First-principles data

| crystal | symmetry | theory | calculated Eg^dir − Eg (mBJ) [eV] |
|---|---|---|---|
| Ag₄Li₂O₃ | C2/m | mBJ | 0.07 |
| CuRb₂Sb | Cmcm | mBJ | 0.00 |
| Au₂CaO₄ | I4₁/a | mBJ | 0.00 |
| Sn₄Pb₃Tl₂Cs₆ | P1 | mBJ | 0.08 |
| AgIn5S8 | F-43m | mBJ | 0.01 |
| Cs2MgSn | Cmcm | mBJ | 0.00 |
| In₅AgPo₈ | P4̄2m | mBJ | 0.00 |
| InN | F4̄3m | mBJ | 0.00 |
| NiK₂I₆ | P4/mnc | mBJ | 0.15 |